Calculated properties

the gas-phase ligand-exchange reaction HfI₄ + Al(CH₃)₃ → Hf(CH₃)I₃ + Al(CH₃)₂I was studied in r²SCAN-D4//ωB97X-D3(BJ) (remark: not checked against measurements), where its reaction enthalpy ΔHr (298 K) equals 11.6 kJ mol⁻¹.

the gas-phase reaction CH3CH(CH3)NCHCH3 → CH3CHCH2 + CH3CHNH was studied in r²SCAN+rVV10//PBE0-D3(BJ) (remark: not checked against measurements), where its heat of reaction, ΔH, at 298 K equals 97.8 kJ mol⁻¹.

Within ωB97M-V//ωB97X-D3(BJ), the gas-phase reaction of MoOCl₄ with SiH₃N(CH₃)₂ to give MoO(N(CH₃)₂)Cl₃ and SiH₃Cl (remark: not checked against measurements) is found to have a reaction enthalpy ΔHr (298 K) of -88.9 kJ mol⁻¹, a reaction Gibbs free energy (T = 100 °C, p = 1 bar) of -88.0 kJ mol⁻¹, a reaction Gibbs free energy (T = 200 °C, p = 1 bar) of -87.2 kJ mol⁻¹, a reaction Gibbs free energy (T = 300 °C, p = 1 bar) of -86.4 kJ mol⁻¹ and a reaction Gibbs free energy (T = 400 °C, p = 1 bar) of -85.4 kJ mol⁻¹.

Within ωB97M(2)//PBE0-D3(BJ), the gas-phase reaction Sr(OEt)2 → SrH(OEt) + MeCHO (remark: not checked against measurements) is found to have a ΔrH(298 K) of 222.5 kJ mol⁻¹.

Within ωB97M-V//PBE0-D3(BJ), the gas-phase reaction Si(NMe2)3(NEt2) → SiH(NMe2)3 + EtN=CHMe (remark: not checked against measurements) is found to have a ΔrH(298 K) of 146.9 kJ mol⁻¹, a ΔrG (298 K, 1 bar) of 86 kJ mol⁻¹, a ΔrG (500 K, 1 bar) of 43 kJ mol⁻¹ and a ΔrG (700 K, 1 bar) of 1 kJ mol⁻¹.

Within CCSD(T)//PBE0-D3(BJ), the gas-phase reaction Al(Me-amd)Cl2 → Al(Me-amd)Cl + Cl (Me-amd: N,N'-dimethylacetamidinate) (remark: not checked against measurements) is found to have a heat of reaction, ΔH, at 298 K of 515.1 kJ mol⁻¹.

Within RPBE//PBE0-D3(BJ), the gas-phase reaction AlCl → Al + Cl (remark: not checked against measurements) is found to have a heat of reaction, ΔH, at 298 K of 480.4 kJ mol⁻¹.

Within CCSD(T)//PBE0-D3(BJ), the gas-phase reaction LaCl3 + NH3 → LaCl2(NH2) + HCl (remark: not checked against measurements) is found to have a ΔrH(298 K) of 116.2 kJ mol⁻¹.

Within RPBE//PBE0-D3(BJ), the gas-phase reaction Ni(iPr-dad)2 → Ni(iPr-dad) + iPr-dad (iPr-dad: 1,4-diisopropyl-1,4-diazabutadiene) (remark: not checked against measurements; a ground state's spin is unsure) is found to have a heat of reaction, ΔH, at 298 K of 169.9 kJ mol⁻¹.

Within CCSD(T)//PBE0-D3(BJ), the gas-phase reaction AlMe2(OiPr) + H2O → AlMe(OH)(OiPr) + CH4 (remark: not checked against measurements) is found to have a ΔrH(298 K) of -140.3 kJ mol⁻¹.

the gas-phase reaction TiCp(OtBu)3 → TiCp(OH)(OtBu)2 + Me2C=CH2 was studied in ωB97M(2)//PBE0-D3(BJ) (remark: not checked against measurements), where its ΔrH(298 K) equals 80.6 kJ mol⁻¹.

the gas-phase reaction dmbd → CH3C(CH2)C(CH2)CH2 + H (dmbd: 2,3-dimethylbutadiene) was studied in PBE0-D3(BJ) (remark: not checked against measurements), where its heat of reaction, ΔH, at 298 K equals 363.5 kJ mol⁻¹ and its reaction entropy ΔS at T = 298 K and p = 1 bar equals 131 J/(mol K).

Within ωB97M-V//ωB97X-D3(BJ), the reaction GaF₃(g) + Si₂H₆(g) → Ga(SiH₃)F₂(g) + SiH₃F(g) (remark: not checked against measurements) is found to have a reaction enthalpy ΔHr (298 K) of -100.8 kJ mol⁻¹, a reaction Gibbs free energy (T = 100 °C, p = 1 bar) of -109.3 kJ mol⁻¹, a reaction Gibbs free energy (T = 200 °C, p = 1 bar) of -110.9 kJ mol⁻¹, a reaction Gibbs free energy (T = 300 °C, p = 1 bar) of -112.5 kJ mol⁻¹ and a reaction Gibbs free energy (T = 400 °C, p = 1 bar) of -113.9 kJ mol⁻¹.

Within optB88-vdW//PBE0-D3(BJ), the gas-phase reaction Al(C2H5)2(EtCp) → AlH(C2H5)(EtCp) + C2H4 (remark: the same calculation in ωB97M-V missed its lab check) is found to have a heat of reaction, ΔH, at 298 K of 106.4 kJ mol⁻¹.

Within CCSD(T)//ωB97X-D3(BJ), the gas-phase abstraction reaction of SiH₂I₂ with CH₃ to give SiHI₂ and CH₄ is found to have a reaction enthalpy ΔHr (298 K) of -70.5 kJ mol⁻¹.

the gas-phase formation of ScCl₂I and HCl from ScCl₃ and HI by protonolysis was studied in CCSD(T)//ωB97X-D3(BJ) (remark: the same calculation in ωB97M-V missed its lab check on transition metals' reaction enthalpies), where its reaction enthalpy ΔHr (298 K) equals 9.1 kJ mol⁻¹.

Within ωB97M-V//ωB97X-D3(BJ), the gas-phase reaction Ru(chd)(CO)2 + SiF(OH)(OSiH3)2 → RuH(OSiF(OSiH3)2)(chd)(CO)2 (second reactant: a molecular model of a silanol beside a fluoride; surface modeled: silica; chd: 1,3-cyclohexadiene) (remark: not checked against measurements; the path may end in a higher isomer of the product) is found to have a reaction enthalpy ΔHr (298 K) of -49.2 kJ mol⁻¹, a reaction Gibbs free energy (T = 100 °C, p = 1 bar) of 34.3 kJ mol⁻¹, a reaction Gibbs free energy (T = 200 °C, p = 1 bar) of 57.2 kJ mol⁻¹, a reaction Gibbs free energy (T = 300 °C, p = 1 bar) of 79.9 kJ mol⁻¹ and a reaction Gibbs free energy (T = 400 °C, p = 1 bar) of 102.6 kJ mol⁻¹.

Mo(CO)₅ + SiH₂Cl₂ → MoH(SiHCl₂)(CO)₅ (gas phase, oxidative addition) was studied in r²SCAN-D4//ωB97X-D3(BJ) (remark: the same calculation in ωB97M-V missed its lab check on transition metals' reaction enthalpies; the bond is only partly broken in the product), where its reaction enthalpy ΔHr (298 K) equals -71.7 kJ mol⁻¹.

the gas-phase ligand exchange Rh(hfac)(CO)2 + AlH3 → RhH(CO)2 + AlH2(hfac) (hfac: hexafluoroacetylacetonate) was studied in ωB97M-V//ωB97X-D3(BJ) (remark: not checked against measurements), where its reaction enthalpy ΔHr (298 K) equals -84.8 kJ mol⁻¹, its reaction Gibbs free energy (T = 100 °C, p = 1 bar) equals -101.3 kJ mol⁻¹, its reaction Gibbs free energy (T = 200 °C, p = 1 bar) equals -106.2 kJ mol⁻¹, its reaction Gibbs free energy (T = 300 °C, p = 1 bar) equals -111.2 kJ mol⁻¹ and its reaction Gibbs free energy (T = 400 °C, p = 1 bar) equals -116.2 kJ mol⁻¹.

the gas-phase reaction Ba(NEtMe)2 → Ba(NHMe)(NEtMe) + C2H4 was studied in CCSD(T)//PBE0-D3(BJ) (remark: not checked against measurements), where its ΔrH(298 K) equals 81.7 kJ mol⁻¹.

the gas-phase oxidative addition PtCl2(CO) + H2O → PtH(OH)Cl2(CO) was studied in ωB97M-V//ωB97X-D3(BJ) (remark: this method missed its lab check on transition metals' reaction enthalpies), where its reaction enthalpy ΔHr (298 K) equals 57.4 kJ mol⁻¹, its reaction Gibbs free energy (T = 100 °C, p = 1 bar) equals 112.0 kJ mol⁻¹, its reaction Gibbs free energy (T = 200 °C, p = 1 bar) equals 126.3 kJ mol⁻¹, its reaction Gibbs free energy (T = 300 °C, p = 1 bar) equals 140.5 kJ mol⁻¹ and its reaction Gibbs free energy (T = 400 °C, p = 1 bar) equals 154.3 kJ mol⁻¹.

Within PBE0-D3(BJ)//ωB97X-D3(BJ), the gas-phase reaction WF6 + SiH3OH → W(OSiH3)F5 + HF (second reactant: a molecular model of a lone silanol, in its smallest model; surface modeled: silica) (remark: not checked against measurements) is found to have a reaction enthalpy ΔHr (298 K) of -17.6 kJ mol⁻¹.

the gas-phase reaction Zr(iPr)Cl3 → ZrHCl3 + propene was studied in PBE0-D3(BJ) (remark: not checked against measurements), where its ΔrH(298 K) equals 140.2 kJ mol⁻¹ and its reaction entropy ΔSr (298 K, 1 bar) equals 156 J/(mol K).

the gas-phase ligand exchange Pt(CH3)2(cod) + BH3 → PtH(CH3)(cod) + BH2CH3 (cod: 1,5-cyclooctadiene) was studied in PBE0-D3(BJ)//ωB97X-D3(BJ) (remark: not checked against measurements), where its reaction enthalpy ΔHr (298 K) equals -54.9 kJ mol⁻¹.

the gas-phase reaction Te(OEt)2 → TeH(OEt) + MeCHO was studied in r²SCAN-D4//PBE0-D3(BJ) (remark: not checked against measurements), where its ΔrH(298 K) equals 51.1 kJ mol⁻¹.

Within rev-vdW-DF2//PBE0-D3(BJ), the gas-phase reaction CH3NHCH2CH2N(CH3)CH3 → CH3N(CH2)CH3 + CH3NHCH2 (remark: not checked against measurements) is found to have a heat of reaction, ΔH, at 298 K of 273.0 kJ mol⁻¹.

the gas-phase ligand exchange Si(CH3)3(N(CH3)2) + Zn(C2H5)2 → Si(CH2CH3)(CH3)2(N(CH3)2) + Zn(C2H5)(CH3) was studied in CCSD(T)//ωB97X-D3(BJ) (remark: not checked against measurements), where its reaction enthalpy ΔHr (298 K) equals -9.3 kJ mol⁻¹.

the gas-phase reaction Mo(N(CH3)2)4 → Mo(CH3NCH2)(N(CH3)2)2 + HN(CH3)2 was studied in PBE0-D3(BJ) (remark: not checked against measurements), where its heat of reaction, ΔH, at 298 K equals 144.8 kJ mol⁻¹ and its reaction entropy ΔS at T = 298 K and p = 1 bar equals 210 J/(mol K).

the gas-phase reaction SiF3(NEtMe) → SiF3(NHMe) + C2H4 was studied in PBE0-D3(BJ) (remark: not checked against measurements), where its ΔrH(298 K) equals 90.5 kJ mol⁻¹ and its reaction entropy ΔSr (298 K, 1 bar) equals 169 J/(mol K).

Within PBE0-D3(BJ), the gas-phase reaction Al(OiPr)3 → Al(OH)(OiPr)2 + propene (remark: not checked against measurements) is found to have a ΔrH(298 K) of 67.0 kJ mol⁻¹ and a reaction entropy ΔSr (298 K, 1 bar) of 194 J/(mol K).

the gas-phase formation of SiCl₄ and H₂ from SiHCl₃ and HCl by protonolysis was studied in PBE0-D3(BJ)//ωB97X-D3(BJ), where its reaction enthalpy ΔHr (298 K) equals -73.8 kJ mol⁻¹.

the gas-phase ligand-exchange reaction ScCl₃ + SiH₂I₂ → ScCl₂I + SiH₂ClI was studied in PW6B95-D3(BJ)//ωB97X-D3(BJ) (remark: not checked against measurements), where its reaction enthalpy ΔHr (298 K) equals -1.8 kJ mol⁻¹.